{"formula": "Al₃AsGaSb₃", "sg": "R3m", "case": "-3% uniaxial deformation along [11̄00]", "xc": "r²SCAN", "computed band gap E_g [eV]": 0.51}
{"formula": "copper mercury aluminum selenide CuHg₂AlSe₄", "sg": "I4̄2m", "xc": "HSE06", "computed band gap E_g [eV]": 0.90}
{"formula": "SrCaZrPbO6", "sg": "R3", "case": "+1.6% uniaxial strain along [1-100]", "xc": "evGW0@PBEsol", "computed band gap E_g [eV]": 3.77}
{"formula": "cesium silver yttrium chloride CsAg₂YCl₆", "sg": "R3̄", "xc": "rVV10", "computed band gap E_g [eV]": 2.92}
{"formula": "lanthanum ruthenium gallium carbide LaRu₂Ga₂C", "sg": "P4/mmm", "xc": "r2SCAN+SOC", "computed band gap E_g [eV]": 0.00}
{"formula": "lithium lanthanum telluride LiLaTe₂", "sg": "P3m1", "case": "in the LiYTe₂ lattice", "xc": "vdW-DF-cx", "computed band gap E_g [eV]": 1.10}
{"formula": "MnFe2", "sg": "Cmcm", "case": "+2.4% biaxial strain in the (100) plane, other dimensions held", "xc": "r²SCAN", "computed band gap E_g [eV]": 0.00}
{"formula": "potassium silver thorium sulfide K₂Ag₂ThS₄", "sg": "C2/m", "case": "-0.8% uniaxial deformation along [100]", "xc": "HSE06", "computed band gap E_g [eV]": 2.45}
{"formula": "HfPt3Zr4N2", "sg": "Fmmm", "xc": "HSE03", "computed band gap E_g [eV]": 0.00}
{"formula": "Sr3V2O6", "sg": "I4/mmm", "xc": "BEEF-vdW", "computed band gap E_g [eV]": 0.00}
{"formula": "CaCl₆GeNa₂", "sg": "R3", "xc": "LDA", "computed band gap E_g [eV]": 3.89}
{"formula": "tetragonal BaO₂", "case": "+0.75% uniaxial deformation along [001]", "xc": "r2SCAN+D3(BJ)-ATM", "computed band gap E_g [eV]": 2.73}